Crystal & Method & Result \\
\hline
nickel (001)–lithium fluoride (110) interface & r2SCAN+rVV10 & spacing 2.19 Å \\
I4/mmm TiGa3(112) on R-3m Sb2Te3(0001) & r2SCAN+rVV10 & shortest distance across 2.78 Å; interface dipole -0.13 eV \\